Within HSE06@PBE, zinc(II) oxide (P42/mnm) (pressure: 1.5 GPa) is found to have a calculated band gap of 2.6 eV. Experiment gives ZnO (wurtzite, P63mc) at ambient pressure a band gap of 3.2 eV. Within PBEsol, C54 titanium disilicide (biaxially strained by +2% in the (001) plane, cell otherwise fixed) is found to have a calculated band gap of 0.0 eV. When unstrained TiSi2 (face-centred orthorhombic, Fddd) is measured, the band gap is 0 eV (a metal, no gap). HfZrCN (R3m) was studied in revTPSS, where its calculated band gap equals 0.0 eV. Tl4C2TeSe (R3m) was studied in PBEsol, where its calculated band gap equals 0.0 eV.